| Crystal | Space group | Case | Theory | Remark | Result |
|---|---|---|---|---|---|
| SnSi₃C₂Ge₂ | P3m1 | neutral vacancy on the Ge sublattice (site 2 of 2), 32-atom supercell, referenced to the pure elements | SevenNet-0 (machine-learned potential) | - | formation energy 0.43 eV |
| gamma-Ba₄Ta₂O₉ | P6₃/m | Br replacing O (4-fold site), 1 of 18 replaced | DFT-LDA | doubtful: it includes the strain energy of another functional's geometry | substitution energy 3.42 eV |
| Ac₂NOCl | P3m1 | I replacing Cl, 1 of 9 replaced | DFT-LDA | doubtful: it includes the strain energy of another functional's geometry | substitution energy 1.36 eV |
| CrFe5Al4 | P4/mmm | (110) surface, 8.0 Å film | r2SCAN meta-GGA | doubtful | density of states within about 0.2 eV of the Fermi level 0.539 states/eV per atom; spin polarisation near the Fermi level -33.52 %; largest spin moment on one atom 3.748 μB |
| Na₂LaSbTe₄ | P2/m | neutral La-on-Sb antisite defect, 32 atoms/cell | PBEsol+D3(BJ) | - | calculated widest gap near the Fermi level 1.412 eV; calculated gap between filled and empty levels 1.412 eV |
| MgTa2Se2S2 | Pnnm | - | SOGGA | - | shear modulus (Hill average) 54.87 GPa; Young's modulus (Hill average) 136.0 GPa; highest zone-centre vibration of the computed cell 428.4 cm⁻¹; energy of mixing from MgTa2S4 and MgTa2Se4 in the Pnnm structure 7.546 meV/atom; Poisson's ratio (Hill average) 0.239; longitudinal speed of sound in a polycrystal 4.559 km/s |
| Ca₂Au₃Sn₂ | C2/m | neutral vacancy on the Ca sublattice (next to 6 Au, 2 Ca and 6 Sn), 42-atom supercell, referenced to the pure elements | r2SCAN meta-GGA | - | formation energy 3.12 eV |
| Mg₂SeTe (112̄0) surface | R3̄m | film thickness 12.1 Å | HSE06 hybrid DFT | - | ionization potential 5.31 eV |